- reaction EtCpH* → (EtCp)* + H* on Al-terminated RuAl(100), EtCpH: 1-ethylcyclopentadiene: harmonic transition-state theory on rev-vdW-DF2 (remark: this method missed its lab check on barriers) lg(k_fwd/s⁻¹) at 200 °C 7.9, lg(k_fwd/s⁻¹) at 300 °C 8.9, lg(k_fwd/s⁻¹) at 400 °C 9.6, common logarithm of the rate constant of the back reaction in s⁻¹ per site, at 300 °C and unit coverages 6.3, log₁₀ of the surface reaction probability per collision from the gas phase at 300 °C 0.0
- ordered Hf0.5Zr0.5O2 (space group Pc), Mg atom occupying a Hf lattice site (MgHf), μ_tot(q = 0) = 0 μB, μ_tot(q = -1) = 1 μB: HSE06 (remark: the same atoms are lower as another defect; one charge is never the lowest (negative U); one vibration describes it poorly; the host also self-traps holes; from an extrapolated curve; such barriers missed their lab check, and real ones can be far lower) hole capture barrier from Marcus theory (initial charge state -1) 0.25 eV